crystal  space group  case  functional  remark  result
RuCp2 adsorbed on bare zinc-blende ZnS(110)  -  coverage 0.82 per nm², intact  RPBE-D3//r2SCAN+rVV10  the same calculation in r2SCAN+rVV10 missed its lab check  E$_{ads}$ (negative for stable adsorption) -0.63 eV
TaC (tantalum carbide)  Fm-3m  Ir$_{i}$ diffusion  optB86b-vdW on r2SCAN geometries  not checked against measurements  migration barrier in all three dimensions 1.93 eV; formation energy of the highest transition state for Ir migration, referenced to bulk Ir 11.01 eV; ΔE (true interstitial − most stable form, on a host atom's site) 0.49 eV; activation energy for migration as a true interstitial, with no stop on a host atom's site 1.45 eV
Ru$_{2}$Al$_{3}$ intermetallic  I4/mmm  vacancy-assisted Ga migration, on Ru's site, paired with a vacancy of Ru  optB86b-vdW on r2SCAN geometries  not checked against measurements  binding energy of the solute–vacancy pair (positive values mean binding) 0.44 eV
surface reaction SiCl$_{2}$OCH$_{3}$* → SiClOCH$_{3}$* + Cl* over ZrSi$_{2}$(021), Si-terminated, axes c < a < b  -  -  rev-vdW-DF2  -  r(Si···Cl) of the scissile bond in the transition structure 2.50 Å; ν‡ (magnitude of the imaginary frequency, fixed slab) 82 cm⁻¹; net Bader charge on the adsorbate in the activated complex -0.86 e; ΔE$_{ZPE}$‡ for the forward reaction -0.04 eV
α-cristobalite SiO$_{2}$(101) with 4.9 Q3 silanols (single Si-OH) per nm²  -  reaction O-Mn(C5H5)* + NH3 → O-Mn(NH2)* + CpH (co-reactant's ligand exchange; following O-H* + MnCp2 → O-Mn(C5H5)* + CpH; the grafted Mn is bonded to one O and one OH of the surface), 1.63 nm² cell  rev-vdW-DF2//r2SCAN+rVV10  r2SCAN+rVV10 missed its lab check on barriers; the reference surface isn't in its lowest form  activation energy from the adsorbed state 1.22 eV; transition-state energy relative to the separated reactants 0.34 eV; reverse barrier height with respect to the products in their adsorbed state 0.56 eV; overall activation energy, largest rise from any state to a later one, with desorption included 1.29 eV
a-InGaZnO (In:Ga:Zn = 1:3:2)  -  O atom (of those within 4 Å) whose 1s level changes most at an O vacancy (charge 0)  HSE06 ΔSCF on r2SCAN geometries  not checked against measurements; a learned potential made the glass; some sites include a lasting rearrangement of the glass  average O 1s chemical shift from the mean oxygen binding energy in the defect-free film (32 sites) 0.08 eV; lowest of 32 site-resolved oxygen 1s binding-energy shifts, with the oxygen mean in the defect-free film taken as zero -0.86 eV; highest of 32 site-resolved oxygen 1s binding-energy shifts, with the oxygen mean in the defect-free film taken as zero 0.94 eV; site-to-site variation (1σ) in the O 1s core-level shift across 32 sites 0.44 eV; O 1s core-level shift (CLS) from the mean O 1s binding energy of the defect-free film, averaged over the 10 sites with 2 Ga and 1 Zn nearest neighbours 0.00 eV; O 1s core-level shift (CLS) from the mean O 1s binding energy of the defect-free film, averaged over the 5 sites with 1 Ga and 3 Zn nearest neighbours -0.24 eV
a-InGaZnO (In:Ga:Zn = 2:3:1)  -  O atom (bonded to 1 In and 2 Ga at 1.85 to 2.18 Å), defect-free, quenched sample 5  r2SCAN with semicore states  such values missed their lab check; a learned potential made the glass  C_Q(¹⁷O) 5.62 MHz
freestanding Hf$_{0.5}$Zr$_{0.5}$O$_{2}$ membrane with (100) faces and 6 cation layers, derived from the antipolar orthorhombic Pbca polymorph  -  indexed on a 10.0 × 5.2 × 5.1 Å cell, Hf and Zr in alternate planes, with 1 × (3 O replaced by 2 N) on each face per 27 Å² cell  HSE06 on r2SCAN+rVV10 geometries  not checked against measurements  γ$_{surf}$ (mean of both faces, relative to the crystal and free NH3 and H2O at 0 K) 4.61 J/m2; E$_{rel}$ w.r.t. bulk monoclinic P21/c, NH$_{3}$(g) and H$_{2}$O(g) at 0 K 1326.1 meV per cation; parent-crystal ΔE vs. bulk monoclinic (P21/c) 55.4 meV per cation; absolute difference in E$_{vac}$ between the top and bottom surfaces 1.46 eV
amorphous In-Ga-Zn oxide (In:Ga:Zn = 3:2:1)  -  O atom (bonded to 2 In and 1 Ga; 1.63 Å from the defect) at interstitial H (charge +1; as a hydroxyl; nearest metals In at 2.6 Å, In at 2.6 Å, Ga at 2.6 Å, Ga at 2.7 Å and In at 3.0 Å)  LAK on r2SCAN geometries  such values missed their lab check; a learned potential made the glass  C_Q(¹⁷O) 2.79 MHz
perovskite SrTiO$_{3}$:Ca,Hf (2 Ca_Sr + 2 Hf_Ti per 8 f.u.)  -  one quasi-random cell, stress-free, space group P1, pseudocubic axes a ≤ b ≤ c  PBEsol on r2SCAN+rVV10 geometries  not checked against measurements  average BEC of O along a -3.01 e; mean Born charge of oxygen in the b direction -3.01 e; average dynamical effective charge of oxygen in the c direction -2.83 e
Si(100)-(2×1):F with one F per dimer atom  -  etch step (*Si)2(*SiF)SiF + HF(g) → (*Si)2SiF2 + *SiHF (HF breaking the Si-Si dimer bond; biaxially strained by +2%), 1.23 nm² cell  HSE06-D3(BJ)//r2SCAN+rVV10 with a ωB97M-V cluster correction  not checked against measurements  pre-reaction adsorption energy (negative = favorable) -0.35 eV
the gas-phase dissociation BMe2(dmae) → BMe2 + dmae  -  dmae: 2-dimethylaminoethoxo  PBE0-D3(BJ)//ωB97X-D3(BJ)  not checked against measurements  BDE(0 K) 5.60 eV